At the HSE06 level, a defect pair of oxygen-site nitrogen and an oxygen vacancy (NO–VO) in HfSiO4 (I4_1/amd) (0 charge state, S = 1/2, symmetry close to Cs) (remark: this charge is never the stable one) shows a sum of Hf atomic spin populations of 0.17 electrons, a sum of N atomic spin populations of 0.11 electrons, a sum of O atomic spin populations of 0.24 electrons and a sum of Si atomic spin populations of 0.47 electrons.
According to DD-PBE0 on HSE06 geometries, hafnium-site nickel (NiHf) in m-HfO2 (q = -2, S = 1, approximate C1 symmetry) has a sum of Hf atomic spin populations of 0.02 electrons, a sum of Ni atomic spin populations of 1.75 electrons and a sum of O atomic spin populations of 0.23 electrons.
At the PBEsol on HSE06 geometries level, a hafnium–oxygen divacancy (VHf–VO) in HfZrO4 (Pc) (polar orthorhombic phase, alternating Hf/Zr (001) layers, charge state -3, S = 1/2, O site coordinated by 2 Hf and 1 Zr (average distance 2.11 Å), approximately C1 symmetry) shows a sum of Hf atomic spin populations of 0.21 electrons, a sum of O atomic spin populations of 0.35 electrons and a sum of Zr atomic spin populations of 0.43 electrons.